{"compound": "ZnS", "space_group": "P3m1", "method": "DFT-HSE06", "calculated least direct gap [eV]": 3.41, "calculated band gap with spin-orbit coupling [eV]": 3.39, "experimental value": "ZnS (cubic, F-43m): band gap 3.67 eV (298 K); ZnS (phase not stated): band gap 3.68 eV (300 K, direct)"}